First-principles data

According to rev-vdW-DF2//r²SCAN+rVV10, the reaction GeH3Cl(g) → GeH3* + Cl* (dissociative adsorption) at two bonded surface atoms (bare Si and bare Si) on otherwise hydrogen-terminated Si(110) surface (lateral cell area of 1.25 nm²) (remark: not checked against measurements) has an adsorption energy before reaction (negative if bound) of -0.50 eV and a reaction energy (from the separated reactants to the product) of -2.58 eV.

According to HSE06-D3(BJ)//r²SCAN+rVV10, the reaction Ge2H6(g) + H* → GeH3* + GeH4(g) (exchange with a surface group; the molecule's Ge atom gives one of its own H atoms to the leaving group, and takes the surface's) at a surface Ge atom on hydrogen-covered germanium (111) surface (lateral cell area of 1.25 nm²) (remark: not checked against measurements) has an adsorption energy before reaction (negative if bound) of -0.37 eV, a reaction energy (from the separated reactants to the separated products) of -0.40 eV, a reaction energy (from the separated reactants to the adsorbed products, before desorption) of -0.62 eV and a desorption energy of the gaseous product of 0.22 eV.

According to HSE06-D3(BJ)//r²SCAN+rVV10, the reaction SiH2Cl2(g) → SiHCl2* + H* (dissociative adsorption; SiHCl2 goes to the Ge atom and H to the Si atom) at the two atoms of one dimer (bare Ge and bare Si) on clean Ge(001)-(2×1) surface (lateral cell area of 2.56 nm²) (remark: not checked against measurements) has an adsorption energy before reaction (negative if bound) of -0.71 eV and a reaction energy (from the separated reactants to the product) of -2.20 eV.

According to r²SCAN+rVV10, the reaction O-H* + Cu(dmap)2 → O-Cu(dmap)* + Hdmap (first ligand exchange; dmap = 1-dimethylamino-2-propoxo) on silanol-terminated SiO2(101) in the α-cristobalite structure, αOH = 4.9 OH/nm² (single silanols only) (lateral cell area of 1.63 nm²) (remark: not checked against measurements) has an adsorption energy before reaction (negative if bound) of -1.93 eV, a reaction energy (from the separated reactants to the separated products) of -0.30 eV, a reaction energy (from the separated reactants to the separated products, at the best site found) of -0.60 eV, a reaction energy (from the separated reactants to the adsorbed products, before desorption) of -1.86 eV and a desorption energy of the gaseous product of 1.56 eV.

According to HSE06-D3(BJ)//r²SCAN+rVV10, the reaction Al(CH3)3(g) + H* → Al(CH3)2* + CH4(g) (exchange with a surface group; the two bonds swap partners) at a surface C atom at a step's edge on H-covered 4H-SiC(0001) with bilayer steps (2.62 nm² cell) (remark: not checked against measurements) has an adsorption energy before reaction (negative if bound) of -0.61 eV, a reaction energy (from the separated reactants to the separated products) of -0.82 eV, a reaction energy (from the separated reactants to the adsorbed products, before desorption) of -0.97 eV and a desorption energy of the gaseous product of 0.15 eV.